First-principles data

AM05 gives HgLiPS4 [I-4] a V/N of 23.7 Å3/atom.

MACE-MPA-0 (machine-learned potential) gives the Ba-Ca-Rh-Cu compound BaCa3Rh6Cu2 [R3m] a V/N of 18.7 Å3/atom.